formula	space group	method	ΔHf [eV atom⁻¹]
Cu2LiO4Y	I4/mmm	r2SCAN+U	-1.91
Zn2AuSbO6	Cccm	r2SCAN+rVV10	-1.25
Co7H	R-3m	r²SCAN	0.04
Co3MoS8Zn2	P-43m	r²SCAN	-0.70
As4Ba3Sn2	P2/m	r²SCAN	-0.97
GeLaP2	P4/mbm	r2SCAN+rVV10	-0.61
Ge3LaNi	I4mm	r²SCAN	-0.64
GeTi6	R-3m	r²SCAN	-0.06
Fe4Ir6Sn8Ta7Ti	R3m	r²SCAN	-0.42
Li2N5Ti2V	P-3m1	r²SCAN	-1.26
MoN4Zn4	P2_1/c	r²SCAN	-0.25
Ag2As4Fe3Hf	Pm	r2SCAN+rVV10	-0.17